Simulation summary

Tc on Si's site in diamond cubic Si (Fd-3m) (charge +1, spin 1, about Td symmetry, nucleus: Si with 3 Si at 2.36 Å and 1 Tc at 2.42 Å, 2.42 Å from the atom with the most spin, mean of 4 alike) was studied in r2SCAN on HSE06 geometries (remark: not fully relaxed; the isotropic part lacks core polarization), where its ²⁹Si isotropic hf coupling (A_xx + A_yy + A_zz)/3 equals 25.6 MHz and its anisotropic ²⁹Si hyperfine constant b (A∥ = a + 2b) equals 1.45 MHz.